DFT results

NiPd4Cu (P4/mmm, #123) by DFT-r2SCAN -> principal EFG component Vzz at the Ni site 3.59 ×10²¹ V/m², EFG asymmetry parameter η at the Ni site 0.00, Ni NQCC (absolute value) 14.1 MHz, highest nuclear quadrupole resonance frequency of nickel 7.03 MHz, principal EFG component Vzz at the Cu site -0.98 ×10²¹ V/m², EFG asymmetry parameter η at the Cu site 0.00
RbNaNiP2 (Cmcm, #63) by DFT-r2SCAN -> E_hull 0.0 meV per atom, cohesive energy Ec 3.22 eV/atom, density ρ 3.43 g/cm³
Mg5NiAu6 (Immm) by DFT-r2SCAN -> imaginary part of the interband dielectric function at 0.5 eV 68, imaginary part of the interband dielectric function at 0.75 eV 52, imaginary part of the interband dielectric function at 1 eV 41, imaginary part of the interband dielectric function at 1.25 eV 34, imaginary part of the interband dielectric function at 1.5 eV 30, imaginary part of the interband dielectric function at 2 eV 19
Sc4MnPt5 (P4/mmm, #123) by DFT-r2SCAN -> modulus of rigidity (G) 45.0 GPa, modulus of elasticity in tension 123 GPa, Poisson ratio 0.37, density ρ 11.7 g/cm³, bulk modulus B 154 GPa, elastic anisotropy index Aᵁ 0.89
Y2ScInO (P4/mmm, #123) by DFT-r2SCAN -> V/N 20 Å3/atom
CsAgAc2F8 (P2/m) by DFT-HSE06 -> calculated E_gap 5.1 eV
Cu2Ag3Au2 (Cmmm, #65) by DFT-r2SCAN -> Cu–Cu nearest-neighbor distance 2.45 Å, Cu–Ag nearest-neighbor distance 2.64 Å, Cu–Au nearest-neighbor distance 2.71 Å, Ag–Ag nearest-neighbor distance 2.82 Å
SrCa7Mn5Ti3O22 (P1, #1) by r2SCAN+U -> net magnetization 0.29 T
Ni9O10 (P-1, #2) by DFT-HSE06 -> magnitude of the largest Ni magnetic moment within atomic spheres 1.68 μB
YTiC2 (P63/mmc, #194) by DFT-r2SCAN -> R at λ = 450 nm 27 %, R at λ = 550 nm 30 %, R at λ = 633 nm 34 %, R at λ = 650 nm 36 %
Cu2CrTe4 (P-42m, #111) by r2SCAN+rVV10 -> largest magnetic moment from the spin density integrated over an atomic sphere 2.23 μB
CoTa3(PO4)6 (P1, #1) by r2SCAN+U -> width of the fully spin-polarized energy window below the VBM 0.01 eV, CBM offset between the two spin channels 2.29 eV
AgSn4(PO4)6 (P-1, #2) by DFT-r2SCAN -> on-site magnetic moment m_Ag 0.42 μB
CdNpMoO6 (P42nm) by DFT-r2SCAN -> V/N 13 Å3/atom
NaEu(C2O4)(SO3)·3H2O (P-1, #2) by r2SCAN+rVV10 -> Eu 5d orbital occupancy per atom 1.1, band center ε_5d − E_VBM of occupied Eu states -4.41 eV, Eu 4f orbital occupancy per atom 6.2, band center ε_4f − E_VBM of occupied Eu states -1.21 eV, H 1s orbital occupancy per atom 0.4, band center ε_1s − E_VBM of occupied H states -7.33 eV
CeRu4B4 (I41/acd, #142) by DFT-r2SCAN -> B–B nearest-neighbor distance 1.79 Å, Ru–B nearest-neighbor distance 2.12 Å, Ce–Ru nearest-neighbor distance 2.91 Å